Calculated properties

VF4 (vanadium(IV) fluoride) [#14]
functional: r2SCAN+rVV10
shear modulus: 24 GPa
elastic modulus (E): 56 GPa